First-principles data

r2SCAN gives Tc on the Ga site in wurtzite gallium mononitride (M$_{tot}$ = 1 μ_B at q = +1, M$_{tot}$ = 0 μ_B at q = 0) a mass-weighted displacement ΔQ between the charge states (+1/0) of 1.04 amu^½ Å and a largest displacement of an atom between the charge states (+1/0) of 0.07 Å.
HSE06 predicts that an Al-site vacancy paired with Be on the Al site in wurtzite aluminium nitride (spin magnetic moments of 1 and 0 μB in charge states +1 and 0, respectively, metastable in charge state 0) (remark: the same atoms are lower as another defect) has a mass-weighted displacement ΔQ between the charge states (+1/0) of 1.24 amu^½ Å and a largest displacement of an atom between the charge states (+1/0) of 0.11 Å.
HSE06 gives P on N's site in beta-Si3N4 [P63/m] (on the N site with 3 Si neighbours at a mean 1.74 Å, net spin 1 μB at charge -1 and 0 μB at charge -2, in a metastable form at charge -1) (remark: one charge is never the lowest (negative U)) a mass-weighted displacement ΔQ between the charge states (-1/-2) of 2.15 amu^½ Å and a largest displacement of an atom between the charge states (-1/-2) of 0.35 Å.
r2SCAN gives an O-site vacancy paired with As on the Si site in α-quartz silicon(IV) oxide (spin magnetic moments of 0 and 1 μB in charge states +1 and 0, respectively, metastable in charge state 0) a mass-weighted displacement ΔQ between the charge states (+1/0) of 9.37 amu^½ Å and a largest displacement of an atom between the charge states (+1/0) of 0.87 Å.